Calculated properties

DD-PBE0 on HSE06 geometries gives an yttrium–vacancy defect pair (Y_Al–V_N) in 2H-aluminum nitride (charge -2, spin 1/2, about Cs symmetry, nucleus: Al with 3 N at 1.93 to 1.99 Å, 2.84 Å from the atom with the most spin, mean of 2 alike) a ²⁷Al CQ of -7.10 MHz and a net spin within the atom's Voronoi cell of 0.168 electrons.